Sr$_3$CaPo$_4$ in Cmmm, no. 65 was studied in r2SCAN+rVV10, where its electrons per atom (filled shells, Po 6p) equals 5.4 and its band centre from the valence band top (filled shells, Po 6p) equals -1.47 eV. Within r2SCAN+U, Eu2Cu(SO4)2(OH)4 in P21/c is found to have an electrons per atom (filled shells, H 1s) of 0.3, a band centre from the valence band top (filled shells, H 1s) of -6.02 eV, an electrons per atom (filled shells, S 3p) of 1.2, a band centre from the valence band top (filled shells, S 3p) of -6.91 eV, an electrons per atom (filled shells, O 2p) of 4.9 and a band centre from the valence band top (filled shells, O 2p) of -3.54 eV.